When CaCu2As2 (P-3m1, no. 164) is calculated with DFT (PBEsol) (remark: doubtful: the cell is unstable against strain in DFT), the stiffness matrix element C11 is 80.49 GPa, the stiffness matrix element C12 is 35.75 GPa, the stiffness matrix element C13 is 99.50 GPa, the stiffness matrix element C33 is 40.08 GPa and the stiffness matrix element C44 is 15.43 GPa.
When KAg3ZrSe4 (P-43m) is calculated with MACE-MPA-0+D3(BJ) (machine-learned potential), the stiffness matrix element C11 is 49.42 GPa, the stiffness matrix element C12 is 29.54 GPa and the stiffness matrix element C44 is -6.63 GPa.
We ran DFT (PBEsol) on La3W2N6 (I4/mmm, no. 139) (remark: doubtful: the cell is unstable against strain in DFT) and found that its stiffness matrix element C11 is 65.24 GPa, its stiffness matrix element C12 is 484.5 GPa, its stiffness matrix element C13 is 104.0 GPa, its stiffness matrix element C33 is 272.8 GPa and its stiffness matrix element C44 is 69.50 GPa.
We ran PET-MAD-S 1.6 (machine-learned potential) on HfRh6SiP3 (P-6, no. 174) and found that its stiffness matrix element C11 is 320.3 GPa, its stiffness matrix element C12 is 124.1 GPa, its stiffness matrix element C13 is 132.7 GPa, its stiffness matrix element C33 is 229.7 GPa and its stiffness matrix element C44 is -62.37 GPa.
We ran PET-MAD-S 1.6 (machine-learned potential) on Ca2TeCl2 (P-3m1) and found that its stiffness matrix element C11 is 63.80 GPa, its stiffness matrix element C12 is 27.13 GPa, its stiffness matrix element C13 is 32.80 GPa, its stiffness matrix element C33 is 23.32 GPa and its stiffness matrix element C44 is 29.61 GPa.
We ran DFT (PBEsol) on InSnBi (F-43m, no. 216) and found that its stiffness matrix element C11 is 34.11 GPa, its stiffness matrix element C12 is 42.33 GPa and its stiffness matrix element C44 is -0.99 GPa.
When SrAg2Te2 (P-3m1, no. 164) is calculated with PET-OMat-S (machine-learned potential) (remark: doubtful: the cell is unstable against strain in DFT), the stiffness matrix element C11 is 64.60 GPa, the stiffness matrix element C12 is 33.67 GPa, the stiffness matrix element C13 is 28.22 GPa, the stiffness matrix element C33 is 62.38 GPa and the stiffness matrix element C44 is -9.68 GPa.
We ran PET-OMat-S (machine-learned potential) on GdCr2Si2 (I4/mmm, no. 139) and found that its stiffness matrix element C11 is 161.2 GPa, its stiffness matrix element C12 is 94.82 GPa, its stiffness matrix element C13 is 101.1 GPa, its stiffness matrix element C33 is 288.6 GPa and its stiffness matrix element C44 is -203.4 GPa.
We ran PET-MAD-S 1.6 (machine-learned potential) on PtAgF6 (P-31c, no. 163) and found that its stiffness matrix element C11 is 50.85 GPa, its stiffness matrix element C12 is 24.99 GPa, its stiffness matrix element C13 is 27.88 GPa, its stiffness matrix element C33 is 52.19 GPa and its stiffness matrix element C44 is -0.63 GPa.
We ran SevenNet-0 (machine-learned potential) on ZrAu2Ga (Fm-3m, no. 225) and found that its stiffness matrix element C11 is 118.2 GPa, its stiffness matrix element C12 is 131.5 GPa and its stiffness matrix element C44 is -31.03 GPa.
We ran PET-OMat-S (machine-learned potential) on Zn4CuNiSe8 (F-43m, no. 216) and found that its stiffness matrix element C11 is 87.18 GPa, its stiffness matrix element C12 is 53.58 GPa, its stiffness matrix element C44 is -109.8 GPa, its highest zone-center phonon frequency of the computed cell is 222.1 cm^-1 and its mixing enthalpy with respect to F-43m Zn5NiSe8 and F-43m Cu5NiSe8 is 16.59 meV/atom.
We ran EAM (force field) on MgAgCu2 (I-4m2, no. 119) and found that its stiffness matrix element C11 is 106.8 GPa, its stiffness matrix element C12 is 117.1 GPa, its stiffness matrix element C13 is 92.88 GPa, its stiffness matrix element C33 is 128.5 GPa and its stiffness matrix element C44 is 39.45 GPa.